* hexagonal AlGaTh [P-6m2, No. 187]: r²SCAN Ga–Al nearest-neighbor distance 2.48 Å, Th–Al nearest-neighbor distance 3.27 Å
* GdHCl2 [P63/mmc]: r²SCAN+rVV10 Gd–H nearest-neighbor distance 2.18 Å, Gd–Cl nearest-neighbor distance 2.80 Å
* K3Co2F7 [C2]: r²SCAN+U Neel temperature 84 K, T_ord (mean field) 159 K, Weiss temperature θ_W -168 K, width of the magnon spectrum 27 meV, highest magnon speed 11 km/s
* In2Se3 [P-3m1]: r²SCAN+rVV10 shifted to the HSE06 gap theoretical absorption onset relative to the band gap 0.57 eV, direct optical absorption onset E_onset at 10 μm⁻¹ 2.56 eV, linear absorption coefficient (direct transitions, 589 nm) 4.2 per μm, ideal solar cell efficiency for a 0.5 μm thick absorber with direct absorption only 12.1 %
* triclinic MgCrVP2O8F2 [P-1, No. 2]: r²SCAN+U magnesium electric field gradient (V_zz) 1.58 ×10²¹ V/m², magnesium electric field gradient (EFG) asymmetry parameter 0.52, abs(C_Q) for Mg 7.62 MHz, highest nuclear quadrupole resonance frequency of magnesium 2.18 MHz, chromium electric field gradient (V_zz) 4.84 ×10²¹ V/m², chromium electric field gradient (EFG) asymmetry parameter 0.20
* monoclinic Ga3NiCo [P2/m, No. 10]: r²SCAN average Bader charge of Co -0.41 e, average Bader charge of Ni -0.41 e, average Bader charge of Ga 0.27 e
* monoclinic C7H5CuN4S [P2_1/c, No. 14]: r²SCAN+rVV10 valence band DOS mass 8.4 m0, hole effective density of states (Nv) at 300 K 6.1e+20 per cm³, splitting of the top two valence bands 0.00 eV
* Na5TbMo4O16 [I41/a]: r²SCAN average Bader charge of Na 0.90 e, average Bader charge of Tb 2.30 e, average Bader charge of Mo 2.73 e, average Bader charge of O -1.11 e